Calculated properties

HSE06 on r2SCAN geometries predicts that a Ga atom (bonded to 4 O; 3.91 Å from the defect) at an O vacancy holding two H (charge 0; as two H on metals; the missing O was bonded to 2 In and 1 Ga; nearest metals Ga at 1.7 Å, In at 2.0 Å, In at 2.4 Å, Ga at 3.3 Å and Zn at 3.8 Å) in InGaZnO4 in a low-density amorphous state at 4.75 g/cm³ (remark: such values missed their lab check; a learned potential made the glass) has a quadrupole coupling C_Q of ⁷¹Ga of 22.5 MHz. rev-vdW-DF2//r2SCAN+rVV10 predicts that the etch step (*O)3Si(CH3) + HF(g) → (*O)3SiF + CH4(g) (HF replacing CH3) on α-cristobalite SiO2(101) at a single-silanol coverage of 4.9 groups/nm² (cell area 1.63 nm²) (remark: r2SCAN+rVV10 missed its lab check on barriers) has an activation barrier (from the adsorbed state) of 2.06 eV, a transition-state energy (relative to the separated reactants) of 1.49 eV and a reverse barrier (from the adsorbed products) of 2.83 eV. transition-state theory on r2SCAN+rVV10 predicts that a single W adatom on Ta-substituted Ru(0001) (Ta in 1/4 of the top layer) (remark: not checked against measurements; the added element's arrangement is assumed) has a rate per path of hopping in the easiest direction (25 °C) of 2.2e-17 s⁻¹, a rate per path of hopping in the easiest direction (100 °C) of 1.6e-11 s⁻¹, a rate per path of hopping in the easiest direction (250 °C) of 7.4e-05 s⁻¹ and a rate per path of hopping in the easiest direction (400 °C) of 0.37 s⁻¹. ωB97X-D3(BJ) predicts that gaseous FeCl(CO)3⁻ (triplet, anion of: tricarbonylchloroiron) has a Hirshfeld charge on the Fe atom of -0.07 e, a Hirshfeld charge on the Cl atom of -0.43 e, a Hirshfeld charge on each carbonyl ligand of -0.16 e, a Hirshfeld spin population on the Fe atom of 2.01, a Hirshfeld spin population on the Cl atom of 0.12 and a Hirshfeld spin population on each carbonyl ligand of -0.04.